When an O atom (bonded to 1 In, 1 Ga and 1 Zn; 3.58 Å from the defect) at interstitial H (charge -1; as a hydroxyl; nearest metals Ga at 2.4 Å, Zn at 2.8 Å, In at 2.9 Å, Ga at 3.0 Å and Ga at 3.2 Å) in amorphous InGaZnO4 of low density (5.24 g/cm³) is calculated with HSE06 on r2SCAN geometries (remark: such values missed their lab check; a learned potential made the glass; it may ionize in a larger cell; metals trap two of the electrons, and in HSE06 such forms are almost never as stable as charge +1; includes a lasting rearrangement of the glass), the quadrupole coupling C_Q of ¹⁷O is 5.06 MHz.